First-principles data

Mg5PbTe2Se4 (space group No. 8) by r²SCAN (remark: doubtful) → direction-averaged hole mass m_h (harmonic mean) 1.590 mₑ
ZnBeSe2 (space group No. 160), neutral Zn vacancy, 28-atom cell by PBEsol → total magnetic moment per cell 0.041 μB, largest local spin magnetic moment μ_spin 0.008 μB
ordered Mg0.5Cd0.5In2O4 (space group No. 216) by HSE06@PBE → calculated band gap 2.93 eV
Ru2HgSi (space group P4/mmm) by PBE → lowest optical phonon frequency at Γ (imaginary shown as negative) 96.91 cm-1
Ti2Sn (space group P63/mmc), In substituting for Sn, 25% In by PBE → electronic DOS in a window of about ±0.4 eV centered on the Fermi energy 0.930 states/eV per atom
silver bifluoride (space group No. 166), (11-20) surface plane, 9.3 Å film by r²SCAN → VBM depth below vacuum 5.94 eV
Cd4SeTe3 (space group Pm), Ga substituting for Cd (site 2 of 4), 1 in 16 by PBE (remark: doubtful: it includes the strain energy of another functional's geometry) → substitution energy 0.87 eV
InSbTe3 (space group R3m) by RPBE+D3 (remark: doubtful) → electronic DOS in a window of about ±0.2 eV centered on the Fermi energy 0.153 states/eV per atom
Zn3MgCoO5 (space group No. 44) by rigid-ion Morse (force field) → bulk modulus K 180 GPa
LuGe2NbO8 (space group I-4m2) by PBE → bulk modulus K 181 GPa
Sn2ZrSiO8 (space group No. 8) by PBE → average distance between Si and its 4 nearest neighbours 1.632 Å, average distance between Sn and its 4 nearest neighbours 1.943 Å
Pb3S2Se (space group No. 71) by r²SCAN+rVV10 → formation energy -0.71 eV atom⁻¹
Si3C2Ge (space group Imm2) by LDA (remark: doubtful: it includes the strain energy of another functional's geometry) → formation energy 0.09 eV atom⁻¹
alpha-LiSiNO, (100) surface plane, 7.9 Å film by PBE → mean nearest-neighbour distance 1.696 Å, slab thickness d between the centres of the outermost atoms 6.277 Å, separation of the closest pair of atoms 1.585 Å
ordered InAs0.5P0.5 (space group No. 156), (11-20) surface plane, 6.3 Å film by r²SCAN → CBM depth below vacuum 4.14 eV
Nb3SrO6 (space group No. 160), Y incorporated on the Sr sublattice, 1 in 7 by r²SCAN → electronic DOS in a window of about ±0.4 eV centered on the Fermi energy 0.414 states/eV per atom